SiH2Cl2 on NH2/H-terminated AlN(10-10), one NH2 per top Al and one H per top N, molecular adsorption, coverage 1.08 nm⁻² / rev-vdW-DF2//r²SCAN+rVV10 (remark: not checked against measurements; partly dissociated, with a bond stretched by over 18%) / adsorption energy, defined as E(adsorbate/surface) − E(surface) − E(free adsorbate): -0.88 eV
Ni(acac)2 adsorbed on Ni/Si-terminated NiSi(111) precovered with 2.6 N(CH3)2 per nm², 1.54 nm² cell, acac: acetylacetonate / optB88-vdW//rev-vdW-DF2 (remark: the same calculation in rev-vdW-DF2 missed its lab check on clean surfaces; the layer rearranges into a higher form than its reference, and a lower one may exist; an adsorbed state may be short-lived) / energy of adsorption (negative = exothermic): -1.34 eV / ΔE_ads relative to the clean surface (positive = weaker adsorption): 1.31 eV
SiF4 precursor or reactant on an unpassivated β-Ga2O3(010) surface, molecular adsorption, coverage 0.73 nm⁻² / RPBE-D3//r²SCAN+rVV10 (remark: not checked against measurements; the surface is metastable, as it has a lower form; at best metastable, as a reacted form is lower in r2SCAN+rVV10) / adsorption energy, defined as E(adsorbate/surface) − E(surface) − E(free adsorbate): -1.26 eV
HBr on fluorine-treated MgO(111), bridging F density 13.1 nm⁻², molecular adsorption, coverage 1.09 nm⁻² / r²SCAN+rVV10 (remark: not checked against measurements) / adsorption energy, defined as E(adsorbate/surface) − E(surface) − E(free adsorbate): -0.14 eV
Hf(NMe2)4 adsorbed on GaN(0001), with three F for every four top Ga atoms, coverage 0.95 per nm², intact / r²SCAN+rVV10 (remark: not checked against measurements; partly dissociated, with a bond stretched by over 18%; the slab has an unscreened polarization field; a bond of the surface opens) / adsorption energy, defined as E(adsorbate/surface) − E(surface) − E(free adsorbate): -5.23 eV
HBr adsorbed on bare α-Al2O3(1-102), coverage 0.82 per nm², intact / rev-vdW-DF2//r²SCAN+rVV10 (remark: not checked against measurements; at best metastable, as a reacted form is lower in r2SCAN+rVV10) / adsorption energy, defined as E(adsorbate/surface) − E(surface) − E(free adsorbate): -0.51 eV
MoO2Cl2 on copper (100) covered by half a monolayer of Cl in fourfold hollow sites (c(2×2) overlayer), molecular adsorption, coverage 0.99 nm⁻² / vdW-DF2 (remark: not checked against measurements) / adsorption energy, defined as E(adsorbate/surface) − E(surface) − E(free adsorbate): -0.38 eV
BF3 on clean Ti(0001), molecular adsorption, coverage 0.84 nm⁻² / r²SCAN+rVV10 (remark: this method missed its lab check; the slab's magnetism is unchecked; the slab's magnetism is probably much exaggerated; at best metastable, as a reacted form is lower in r2SCAN+rVV10) / adsorption energy, defined as E(adsorbate/surface) − E(surface) − E(free adsorbate): -1.52 eV
CH3CH2OH adsorbed on the Ru(0001) surface precovered with 5.9 × 10^14 CH3/cm², cell cross-section 1.02 nm^2 / optB88-vdW//rev-vdW-DF2 (remark: the same calculation in rev-vdW-DF2 missed its lab check on clean surfaces) / energy of adsorption (negative = exothermic): -0.69 eV
AlI3 adsorbed on an aluminum-terminated Al3Ti(110) slab precovered with 6.4 iodine atoms per nm², cell cross-section 1.4 nm^2 / RPBE//rev-vdW-DF2 (remark: the same calculation in rev-vdW-DF2 missed its lab check on clean surfaces; the layer rearranges into a higher form than its reference, and a lower one may exist; an adsorbed state may be short-lived; it may split as it lands; the layer has a lower arrangement that the search missed) / energy of adsorption (negative = exothermic): 2.97 eV / ΔE_ads relative to the clean surface (positive = weaker adsorption): 4.33 eV
NF3 adsorbed on bare wurtzite ZnO(10-10), coverage 0.75 per nm², intact / RPBE-D3//r²SCAN+rVV10 (remark: not checked against measurements; at best metastable, as a reacted form is lower in r2SCAN+rVV10) / adsorption energy, defined as E(adsorbate/surface) − E(surface) − E(free adsorbate): -0.17 eV
Sc(N(CH3)2)3 adsorbed on Al/Sc-terminated Al3Sc(111) precovered with 3.4 N(CH3)2 per nm², cell cross-section 2.03 nm^2 / optB88-vdW//rev-vdW-DF2 (remark: the same calculation in rev-vdW-DF2 missed its lab check on clean surfaces; the layer rearranges into a higher form than its reference, and a lower one may exist; an adsorbed state may be short-lived) / energy of adsorption (negative = exothermic): -1.45 eV / ΔE_ads relative to the clean surface (positive = weaker adsorption): 1.48 eV
SiH2(NHtBu)2 adsorbed on bare β-Si3N4(0001), molecular adsorption, coverage 0.67 nm⁻² / RPBE-D3//r²SCAN+rVV10 (remark: not checked against measurements; partly dissociated, with a bond stretched by over 18%; the surface is metastable, as it has a lower form; at best metastable, as a reacted form is lower in r2SCAN+rVV10) / adsorption energy, defined as E(adsorbate/surface) − E(surface) − E(free adsorbate): -5.00 eV
N2O adsorbed on the Rh(111) surface with 1.9 preadsorbed Cp ligands per nm², cell cross-section 1.57 nm^2 / rev-vdW-DF2 (remark: this method missed its lab check on clean surfaces) / energy of adsorption (negative = exothermic): -0.76 eV
Si2H6 on CoSi2(111), Si termination, precovered with 4.0 (Cp) per nm², cell cross-section 1.49 nm^2 / optB88-vdW//rev-vdW-DF2 (remark: the same calculation in rev-vdW-DF2 missed its lab check on clean surfaces; the layer has a lower arrangement that the search missed) / energy of adsorption (negative = exothermic): -0.54 eV
WCl6 adsorbed on (112)-oriented, Si-terminated tetragonal WSi2 after predeposition of 14.5 Si atoms per nm², cell cross-section 1.24 nm^2 / RPBE//rev-vdW-DF2 (remark: the same calculation in rev-vdW-DF2 missed its lab check on clean surfaces; the layer rearranges into a lower form than its reference; an adsorbed state may be short-lived; the search may have missed a lower arrangement of the layer) / energy of adsorption (negative = exothermic): -1.16 eV / ΔE_ads relative to the clean surface (positive = weaker adsorption): 0.13 eV